Simulation summary

Within MACE-MPA-0 (machine-learned potential), VCu3 in Pm-3m is found to have a formation enthalpy of 0.23 eV per atom. Within HSE06 hybrid DFT, wurtzite indium mononitride in P6_3mc (+3% shear, axes [11-20] and [1-100]) is found to have a theoretical E_g of 0.67 eV. Measurements on unstrained InN (wurtzite, P63mc) find a band gap of 0.7 eV (298 K, approximate). Within r2SCAN meta-GGA, YO2 in P4_2/mnm is found to have an a-axis length of 5.141 Å, a c-axis lattice parameter of 3.558 Å, a calculated density of 4.271 g/cm³ and a nearest-neighbor distance averaged over all atoms of 2.234 Å. Within DFT-LDA, scandium sesquiselenide in Pnma (remark: doubtful: it includes the strain energy of another functional's geometry) is found to have a formation enthalpy of -1.76 eV per atom.